First-principles data

Within a tunnelling model on r2SCAN (unrelaxed), B for Si in plane 3 (site 1, with 4 Si as neighbours) at a contact of amorphous Ti0.33Si0.67 on Si, sample 2 is found to have a log10 of the contact resistivity in Ω cm² of -9.35. Within PET-MAD (a learned potential), a Σ27(115) grain boundary in Cu with S at interstitial site 1 is found to have a segregation energy per defect of -0.161 eV and an excess volume of 1.12 Å.